First-principles data

Q: What does r2SCAN+U, scaled to measurement give for BaMgF4 (Cmcm)?
A: The energy of Mn²⁺'s emission from r2SCAN+U is 1.86 eV.

Task: estimate the r2SCAN result for In₅SnSb₃Te (P1, no. 1).
Answer: density 5.51 g/cm³, energy above competing phases 5 meV/atom, cohesive energy 2.76 eV/atom and states at Fermi level 0.00 per eV per atom

Task: estimate the r2SCANh result for Ag7CuGa8Se8S8 (P1).
Answer: volume 22.7 Å³/atom

Task: estimate the r2SCAN+rVV10, against HSE06's band edges result for Na on Mg's site in MgZnTe2 (P-4m2).
Answer: defect's acceptor level, above the valence-band top 0.49 eV and defect's deepest level, from the nearer band edge 0.49 eV

Task: estimate the r2SCAN+rVV10 result for ZrSeCl (Pmmn).
Answer: volume 24.0 Å³/atom

Q: What does r2SCAN give for Pd5Ag2Sn (I4/mmm)?
A: The bulk modulus is 151 GPa.

Task: estimate the r2SCAN+U (on a learned potential's structures, which DFT didn't relax again where its forces were small, with any size correction from that potential's own relaxations) result for monoclinic Gd₂MoO₆.
Answer: migration barrier for interstitial H along the easiest path 0.378 eV

Q: What does r2SCAN+rVV10 give for HfSeI (P42/mmc)?
A: The net magnetic moment is 0.00 μB/atom.

Q: What does r2SCAN give for Tm₃Mg₃ZnGa₂ (P-62m, no. 189)?
A: The bulk modulus is 66 GPa.

Task: estimate the r2SCAN result for Sr₃CoGaO₆ (R-3c, no. 167) (nonmagnetic calculation).
Answer: density 5.83 g/cm³ and cohesive energy 5.21 eV/atom

Q: What does r2SCAN give for Tm2NpO6 (P42/mnm) (remark: 4f levels left out)?
A: The theoretical least direct gap is 2.09 eV.

Task: estimate the r2SCAN result for a (10-1)-oriented surface of Sc₃ReO (C2/m, no. 12).
Answer: work function 2.91 eV